Simulation summary

DFT-r2SCAN run on monoclinic Zr₄CoNi₃Si₄ (Pm) finished: Co–neighbour distance averaged over the 4 closest atoms = 2.373 Å, Ni–neighbour distance averaged over the 4 closest atoms = 2.398 Å